clean Cu(111) surface, surface Cu atom (bonded to 9 Cu, and to Cl and Al of the adsorbate; 0.1 Å above the adsorbate-free surface's top heavy atom) beside the adsorbed product of the step AlCl3 → AlCl2* + Cl*, surface coverage 1.14 nm⁻²; RPBE ΔSCF on r²SCAN+rVV10 geometries (remark: its lab check passed, but had no case like this; the product may have lower forms); binding energy of the Cu 2p3/2 photoemission line (zero at the Fermi level, calibrated using one measured line) 932.54 eV; Cu 2p3/2 binding energy shift relative to the substrate peak -0.27 eV